1. β-gallium(II) sulfide: r2SCAN+rVV10 heat of formation -0.8 eV/atom [experiment: formation enthalpy -50 kcal/mol (298 K)]
2. Hf8RuTe6 (hafnium ruthenium telluride) (space group Pmmn, no. 59), (012)-oriented surface: DFT-r2SCAN workfunction 3.7 eV
3. Ba2Te3 (barium telluride) (space group P-1, no. 2): DFT-r2SCAN B0 28 GPa
4. Ca2Pd3O8 (calcium palladium oxide) (space group C2/m, no. 12): r2SCAN+U heat of formation -1.5 eV/atom